First-principles data

1. Si in Fd-3m, Pb on Si's site at the 90° Shockley partial, Burgers vector 1/6⟨112⟩, line along ⟨110⟩, glide plane (111), core structure: glide set, with the single-period reconstruction, one defect per 15.4 Å of line: DFT (r2SCAN) (remark: this method missed its lab check) defect–dislocation interaction energy, attraction counted as positive, Fermi energy 0.08 eV above the valence band edge 0.60 eV, defect–dislocation interaction energy, attraction counted as positive, Fermi energy 0.59 eV above the valence band edge 0.60 eV
2. gaseous BCl2(iPr-amd), name: dichloro(N,N'-diisopropylacetamidinato)borane: G0W0@ωB97X-D3(BJ)//ωB97X-D3(BJ) ionization energy of occupied level 1, counted from the highest, degenerate levels grouped 8.6 eV, ionization energy of occupied level 2, counted from the highest, degenerate levels grouped 10.2 eV, ionization energy of occupied level 3, counted from the highest, degenerate levels grouped 10.5 eV, ionization energy of occupied level 4, counted from the highest, degenerate levels grouped 10.7 eV, ionization energy of occupied level 5, counted from the highest, degenerate levels grouped 10.8 eV, ionization energy of occupied level 6, counted from the highest, degenerate levels grouped 11.5 eV
3. an extra Au atom in hydrogenated amorphous silicon carbonitride (SiCN:H) with 39% H, mean over cells' lowest sites: DFT (r2SCAN) (remark: not checked against measurements; the glass is a bond-switching model) trap level E_t − E_v (+1/-1) 1.45 eV
4. RuCl₂(CO)₃* on Al/Ru-terminated RuAl(110): rev-vdW-DF2 length of the longest Ru-C bond within the adsorbed species 2.06 angstrom, length of the longest C-O bond within the adsorbed species 1.24 angstrom, internal Ru-Cl bond length of the adsorbate 2.61 angstrom
5. monoclinic HfO₂ in P2₁/c, No. 14, N–Sr complex (N_O–Sr_Hf), charge state +3, at the O site coordinated by 3 Hf at 2.04–2.14 Å: DFT (r2SCAN) (remark: such values missed their lab check, which had only other elements) initial-state Hf 4f core-level binding energy shift relative to the pristine crystal for an atom 2.7 Å from the defect center 0.92 eV, initial-state Hf 4f core-level binding energy shift relative to the pristine crystal for an atom 3.6 Å from the defect center 0.79 eV, initial-state Hf 4f core-level binding energy shift relative to the pristine crystal for an atom 3.7 Å from the defect center 0.62 eV
6. amorphous In-Ga-Zn oxide (In:Ga:Zn = 1:3:2), Ga atom (bonded to 5 O at 1.87 to 2.02 Å), defect-free, quenched sample 8: LAK on r2SCAN geometries (remark: such values missed their lab check; a learned potential made the glass) ⁷¹Ga QCC (C_Q) 9.6 MHz
7. amorphous gallium-zinc oxide (1:1 Ga:Zn), O atom (neighbours Ga at 1.83 Å (which has 4 O), Zn at 1.94 Å (4 O), Zn at 2.01 Å (5 O); 1.5 Å from the defect) at an O vacancy (charge +2; the missing O was bonded to 4 Zn; nearest metals Zn at 1.8 Å, Zn at 2.1 Å, Zn at 2.4 Å, Zn at 2.5 Å and Ga at 3.0 Å): LAK with a full core hole on r2SCAN geometries (remark: such values missed their lab check; a learned potential made the glass) O K-edge XANES onset shift (same atom, with defect minus without) 0.13 eV, E_centroid(with defect) − E_centroid(without defect) for the same atom's O K-edge absorption 0.23 eV
8. amorphous LaAlO₃ network, one N2 molecule, TS geometry at one supercell's bottleneck, centred 1.47 Å from the nearest atom of the empty host, with a closest N–O contact of 2.46 Å: r2SCAN+rVV10 (remark: a learned potential made the glass; bonds of the glass change; the gas only turns or shifts at the saddle; one of the path's saddles is unconfirmed, so the barrier may be too low; a lower path may be missing) overall charge on the molecule by Bader partitioning -0.21 e, length of the intramolecular bond (r_intra) 1.123 angstrom, maximum displacement d_max of any glass atom 1.60 angstrom, energy cost of deforming the glass 2.66 eV, residual network strain energy once the penetrant is removed 0.21 eV
9. GaAs, O–Te complex (O_As–Te_As), charge +1, spin 1/2, about C1 symmetry, nucleus: Te with 4 Ga at 2.67 to 2.74 Å, part of the defect, 4.58 Å from the atom with the most spin: PBEsol on HSE06 geometries (remark: this charge is never the stable one) site spin magnetisation (Voronoi-cell integration) 0.012 electrons
10. gaseous VO2F, name: fluorodioxovanadium: binary-encounter-Bethe (BEB) theory on G0W0 levels//ωB97X-D3(BJ) (remark: not checked against measurements) total electron ionization cross section at 200 eV 6.76 Å², total electron ionization cross section at 500 eV 4.40 Å², total electron ionization cross section at 1000 eV 2.78 Å²
11. AlAs:Si (F-43m, N_Si = 3.4×10²⁰ cm⁻³, 1.56% of Al sites), regularly spaced neutral dopants, constrained to the pristine r2SCAN cell, no SO coupling: DFT (r2SCAN) (remark: not checked against measurements) Fermi level position above the conduction band edge of the undoped host in the rigid-band approximation (RBA) at the same electron count 0.218 eV, density of states at the Fermi energy for a rigid-band model of the pristine host with equal electron density 2.6e+21 per eV per cm³
12. NH₂/fluorinated MgO(111), 13.1 nm⁻² bridging F, 1.09 intact molecules per nm²: ωB97M-V//r2SCAN+rVV10 (remark: not checked against measurements) adsorption energy E_ads (negative = exothermic) -0.11 eV
13. α-cristobalite SiO2(101) with 4.9 F per nm², then modified (added HF: 4.9 per nm²), recoil ejection of H from the surface, kick along the outward normal to the H atom and not to its ligands, which has 1 H-F bond to the surface or its ligands and lies 1.16 Å below the highest atom, 1.63 nm² cell at 0 K: r2SCAN molecular dynamics (remark: not checked against measurements; may be off, as the trajectory didn't conserve energy well) threshold recoil energy 7.25 eV, recoil-threshold to frozen-atom-removal energy ratio 1.13
14. perovskite SrZrO₃ with 1 Bi and 1 Na both substituting for Sr per 8 formula units, stress-free P1 cell, most stable ordering found, pseudocubic frame with a ≤ b ≤ c: r2SCAN+rVV10 (remark: not checked against measurements; functionals give different space groups) cell length a 4.080 angstrom, lattice constant b 4.088 angstrom, c lattice parameter 4.103 angstrom, formula unit volume V_fu 68.43 Å³, average M–X–M angle between connected octahedra 153.9 °, maximum deviation of the cell angles from 90° 0.7 °
15. amorphous indium-gallium oxide (1:1 In:Ga), O atom (bonded to 2 In and 2 Ga at 1.87 to 2.56 Å), pristine, quenched model 5: LAK on r2SCAN geometries (remark: such values missed their lab check; a learned potential made the glass; the sign means little, as η is near 1) electric quadrupole coupling constant C_Q of the O-17 nucleus -2.86 MHz
16. bare (110)-oriented copper surface, ordered monolayer of the carboxylic acid C19H38O2 (R-COOH → RCOO* + ½ H2, R = octadecyl), molecular coverage 4.46 nm⁻², 2 per periodic cell: optB88-vdW on rev-vdW-DF2 geometries (remark: this kind of calculation missed its lab check; such changes were mostly too negative; noisy by about 0.05 eV; a thicker slab binds a little more weakly) work function shift relative to the uncoated surface -0.32 eV
17. amorphous indium-gallium oxide (1:2 In:Ga), O atom (bonded to 1 In and 2 Ga at 1.87 to 2.14 Å), pristine, quenched model 7: LAK on r2SCAN geometries (remark: such values missed their lab check; a learned potential made the glass) electric quadrupole coupling constant C_Q of the O-17 nucleus 5.35 MHz
18. beta-Ga₂O₃, Mo on the Ga site, charge +2, spin 1/2, on the Ga site with 6 O at a mean 2.00 Å, about Cs symmetry, nucleus: Ga with 4 O at 1.81 to 1.94 Å, 3.38 Å from the atom with the most spin: PBEsol on HSE06 geometries ⁶⁹Ga quadrupolar coupling constant C_Q 31.4 MHz, site spin magnetisation (Voronoi-cell integration) 0.001 electrons
19. exit-channel complex of the gas-phase Ru(CH₃)Cl₃ + Al(CH₃)₃ → Ru(CH₃)₂Cl₂ + Al(CH₃)₂Cl ligand exchange, multiplicity = 1: PBE0-D3(BJ)//ωB97X-D3(BJ) (remark: not checked against measurements; a ground state's spin is unsure) H − H(separated reactants) at 298 K -203.5 kJ mol⁻¹
20. bare Ru(0001), band of the C-O stretch of CO bonded to W (the higher in wavenumber of 2 such; one mode per cell) at the reacting site after the step W(CO)6 → W(CO)5* + CO*, 1.0 nm² cell: rev-vdW-DF2 (remark: not checked against measurements; the product may have lower forms) infrared intensity per cell for polarization perpendicular to the surface 660 km/mol
21. InP, O–H complex (O_P–Hᵢ), charge +1, spin 1/2, about C3v symmetry, nucleus: P with 4 In at 2.55 to 2.59 Å, 4.11 Å from the atom with the most spin, mean of 6 alike: PBEsol on HSE06 geometries (remark: this charge is never the stable one) site spin magnetisation (Voronoi-cell integration) 0.011 electrons
22. rutile SnO₂ in P4₂/mnm, No. 136, Pd on the Sn site, spin-polarized, total moment 0 μB at charge state 0 and 1 μB at charge state -1: HISS (remark: the carrier changes its orbital on the way; from an extrapolated curve; such barriers missed their lab check, and real ones can be far lower) classical electron-capture energy barrier from the crossing of the configuration-coordinate curves, initial charge 0 0.02 eV
23. InF3(01-12), ligand transfer F* + TiCl4 → Cl* + TiFCl3, which hands Cl to a top In atom (originally bonded to 6 F; already with 2 Cl in place of as many F), 1.17 nm² cell: r2SCAN+rVV10 zero-point correction to the adsorption energy before reaction 0.04 eV
24. O vacancy near the interface of SiO₂ on polar GaN surfaces, 6.1 Å into the amorphous SiO2 from interface 1, the Ga face, (0001), of GaN against SiO2, total charge 0, reaction: Si-Si + a free H atom → Si• + H-Si, or a bridge of H: LC-ωPBE (remark: one path at one site in one model; not checked against measurements) energy of the transition state relative to the neutral site alone and a free H atom 0.09 eV, E_FS relative to neutral site + free H atom -2.04 eV
25. SnF₄(001) slab, reaction Sn* + F* + HBr(g) → SnBr* + HF(g) at a top Sn atom (originally bonded to 6 F), 1.65 nm² surface cell: rev-vdW-DF2//r2SCAN+rVV10 (remark: not checked against measurements) ΔE of ligand uptake -0.53 eV
26. a Si vacancy near the interface of nitrided SiO2 on the polar faces of 4H-SiC, 0.6 Å into the 4H-SiC from interface 1, the Si face, (0001), of 4H-SiC against nitrided SiO2, at a site bonded to 3 C + 1 N: hybrid DFT (HSE06) (remark: one site in one model; shallow levels aren't counted; the defect moves or rebonds away from this site) favored charge state with the Fermi energy at the 4H-SiC VBM 2 e, stable charge q for a Fermi energy at the 4H-SiC conduction-band edge -3 e
27. the reaction Rh(CH2CHCHCH2)(Cp)* → Rh(CH2CHCHCH)(Cp)* + H* on Rh(111) precovered with 10.2 O per nm², 1.57 nm² cell: rev-vdW-DF2 (remark: this method missed its lab check on clean surfaces' barriers; it binds differently on the clean surface) TS energy shift, covered minus clean surface, gas-referenced 2.08 eV
28. cubic Sc₂O₃ in Ia3̄, No. 206, Sc vacancy, Sc site type: 6 × O at mean 2.12 Å, spin polarization 0 μB at q = -1 and 1 μB at q = -2, metastable minimum used for q = -2: HISS + one-dimensional multiphonon theory with HSE06 coupling (remark: one charge is never the lowest (negative U); a lower electronic state was found; the carrier changes its orbital on the way; one vibration describes it poorly; from an extrapolated curve; such values missed their lab check badly, and real capture can be far faster) direct nonradiative multiphonon electron capture cross section at room temperature, initial charge state -1 4.8e-20 cm²
29. reaction Co(tmeda)Cl2* → Co(CH3N(CH3)CH2CHN(CH3)CH3)Cl2* + H* on Co(0001), tmeda: tetramethylethylenediamine: RPBE//rev-vdW-DF2 (remark: the barrier may be far too high, as the path may not begin at the reactant's lowest pose; it probably has a faster way to split; further bonds break past the saddle) apparent activation barrier, referenced to the gas-phase reactant 2.60 eV
30. gaseous ZnEt(NHtBu), name: (tert-butylamido)(ethyl)zinc: G0W0@ωB97X-D3(BJ)//ωB97X-D3(BJ) (remark: not checked against measurements) ionization energy of occupied level 20, counted from the highest, degenerate levels grouped 16.6 eV, ionization energy of occupied level 21, counted from the highest, degenerate levels grouped 18.1 eV, ionization energy of occupied level 22, counted from the highest, degenerate levels grouped 19.9 eV, ionization energy of occupied level 23, counted from the highest, degenerate levels grouped 22.2 eV, ionization energy of occupied level 24, counted from the highest, degenerate levels grouped 23.6 eV, ionization energy of occupied level 25, counted from the highest, degenerate levels grouped 26.8 eV
31. α-Al2O3 in R-3c, Si on Al's site next to Zn on Al's site, in its lowest form at each charge: DFT (r2SCAN) (remark: not checked against measurements) lowest eigenvalue of the elastic dipole tensor in charge state 0 (positive for lattice expansion) 2.6 eV, intermediate principal elastic dipole component, charge 0 (sign convention: positive = expansive) 3.1 eV, maximum eigenvalue of the elastic dipole tensor P_ij for q = 0 (positive = expansive) 3.1 eV
32. amorphous indium-zinc oxide (1:2 In:Zn), In atom (with a share of the trapped electrons; neighbours O at 2.10, 2.15 and 2.34 Å; nearest metal In at 2.91 Å; 3.73 Å from the defect) at interstitial H (charge -1; as a hydroxyl; nearest metals Zn at 2.4 Å, In at 2.5 Å, Zn at 2.6 Å, In at 2.7 Å and Zn at 2.7 Å): DFT (r2SCAN) (remark: a learned potential made the glass; it may ionize in a larger cell; metals trap two of the electrons, and in HSE06 such forms are almost never as stable as charge +1) additional s electron count in the atom's sphere compared with its defect-free value 0.21